- SbAs3Te3 (#8): rev-vdW-DF2 mass per unit volume 6.295 g/cm^3, average nearest-neighbor distance ⟨d_NN⟩ 2.849 Å, mean interatomic distance between antimony and its 3 nearest neighbouring atoms 2.771 Å, mean interatomic distance between arsenic and its 3 nearest neighbouring atoms 2.830 Å
- Sr4Pd4Au4As4Bi3Sb (#107): DFT (r2SCAN) mass per unit volume 9.119 g/cm^3, average nearest-neighbor distance ⟨d_NN⟩ 2.818 Å, cell length a 6.715 Å, c-axis lattice parameter 21.10 Å, mean interatomic distance between antimony and its 5 nearest neighbouring atoms 2.641 Å, mean interatomic distance between bismuth and its 5 nearest neighbouring atoms 2.782 Å
- MgBe3Ge4P8 (#5): hybrid DFT (HSE06) mass per unit volume 3.313 g/cm^3, average nearest-neighbor distance ⟨d_NN⟩ 2.228 Å, cell length a 7.472 Å, b 10.57 Å, c-axis lattice parameter 7.484 Å, lattice angle β of the conventional cell 90.07 deg
- ordered In0.5Al1.5O3 (#8): DFT (r2SCAN) mass per unit volume 4.812 g/cm^3, average nearest-neighbor distance ⟨d_NN⟩ 1.853 Å, cell length a 11.20 Å, b 2.977 Å, c-axis lattice parameter 6.275 Å, lattice angle β of the conventional cell 105.8 deg
- Pt4NiPd5Cu2 (#139): DFT-PBEsol mass per unit volume 14.95 g/cm^3, average nearest-neighbor distance ⟨d_NN⟩ 2.636 Å, cell length a 3.862 Å, c-axis lattice parameter 22.31 Å, mean interatomic distance between palladium and its 12 nearest neighbouring atoms 2.699 Å, mean interatomic distance between nickel and its 12 nearest neighbouring atoms 2.694 Å
- ordered Al1.5Ga0.5Te5 (#8): r2SCAN+rVV10 mass per unit volume 5.155 g/cm^3, average nearest-neighbor distance ⟨d_NN⟩ 2.669 Å, cell length a 16.05 Å, b 4.171 Å, c-axis lattice parameter 13.73 Å, lattice angle β of the conventional cell 90.37 deg
- Ca8Bi3AsO2 (#38): DFT (r2SCAN) mass per unit volume 4.852 g/cm^3, average nearest-neighbor distance ⟨d_NN⟩ 2.672 Å, cell length a 6.624 Å, b 6.623 Å, c-axis lattice parameter 16.45 Å, mean interatomic distance between bismuth and its 9 nearest neighbouring atoms 3.326 Å
- Zr3Ti3FeSe2 (#157): DFT (r2SCAN) mass per unit volume 6.665 g/cm^3, average nearest-neighbor distance ⟨d_NN⟩ 2.606 Å, cell length a 7.271 Å, c-axis lattice parameter 6.868 Å, mean interatomic distance between titanium and its 2 nearest neighbouring atoms 2.526 Å
- CaCuPd3Zn2 (Fmm2): DFT (r2SCAN) mass per unit volume 8.216 g/cm^3, average nearest-neighbor distance ⟨d_NN⟩ 2.593 Å, cell length a 5.144 Å, b 9.270 Å, c-axis lattice parameter 9.387 Å, mean interatomic distance between copper and its 11 nearest neighbouring atoms 2.771 Å
- V3Pd6Cu2Ag (#65): DFT (r2SCAN) mass per unit volume 10.05 g/cm^3, average nearest-neighbor distance ⟨d_NN⟩ 2.652 Å, cell length a 3.859 Å, b 11.68 Å, c-axis lattice parameter 7.524 Å, mean interatomic distance between silver and its 12 nearest neighbouring atoms 2.770 Å
- Fe2Co2Ni3Au5 (#8): DFT-PBEsol mass per unit volume 14.30 g/cm^3, average nearest-neighbor distance ⟨d_NN⟩ 2.520 Å, cell length a 7.126 Å, b 7.862 Å, c-axis lattice parameter 6.029 Å, lattice angle β of the conventional cell 107.1 deg
- Mg3TiCoRh3 (I212121): DFT (r2SCAN) mass per unit volume 7.121 g/cm^3, average nearest-neighbor distance ⟨d_NN⟩ 2.613 Å, cell length a 6.093 Å, b 6.095 Å, c-axis lattice parameter 12.27 Å, mean interatomic distance between rhodium and its 14 nearest neighbouring atoms 2.823 Å